Computed values

With r²SCAN+U, we obtain for cubic Sc2O3 in Ia-3 a heat of formation of -3.9 eV atom⁻¹. Experiment gives it a formation enthalpy of -1918.8 kJ/mol (298 K).

With r2SCAN meta-GGA, we obtain for ZrRu2O6 in P21/c an atomic volume of 11 Å^3/atom.

With r2SCAN meta-GGA, we obtain for a (20-3)-oriented Ti2BC surface in C2/m a surface energy per unit area of 2.4 J m⁻².

With r2SCAN meta-GGA, we obtain for Ba3RuP3 in Cmce (remark: the magnetic order is undecided) a magnetic moment of 0.0 Bohr magnetons per atom.

Calculations on Ti7V6N13 in R-3 (double counting: following, bands: pbesol, kelvin: 600) with PBEsol+DMFT at 600 K yield a magnetic-ion share of the DMFT DOS at the gap edge where that share is smaller (0 if gapless or if a wide band sets the gap) of 0.00 %.

Calculations on CsBO2 in I4/mcm with r2SCAN meta-GGA yield a magnetic moment of 0.0 Bohr magnetons per atom.

Calculations on AuSbS3 in Pnma with r²SCAN+rVV10 yield a theoretical density of 6.13 g cm⁻³, an energy relative to the most stable decomposition products of 194 meV per atom and a cohesive energy (E_coh) of 3.17 eV atom⁻¹.

Calculations on LaHfSbO6 in P21/c with r²SCAN+rVV10 yield a theoretical density of 7.41 g cm⁻³, an energy relative to the most stable decomposition products of 35 meV per atom and a cohesive energy (E_coh) of 6.43 eV atom⁻¹.

Calculations on HgZnAs4 in P1 with r²SCAN+rVV10 yield an incompressibility of 56 GPa.

Calculations on SrHf2O5 in P21/c with r2SCAN meta-GGA yield an atomic volume of 12 Å^3/atom.

Calculations on AgInO(AsO4) in C2/c with r²SCAN+rVV10 yield a theoretical density of 5.85 g cm⁻³, an energy relative to the most stable decomposition products of 101 meV per atom and a cohesive energy (E_coh) of 4.09 eV atom⁻¹.

With r²SCAN+U, we obtain for V3Tc2O10 in P42/mnm a theoretical density of 5.46 g cm⁻³.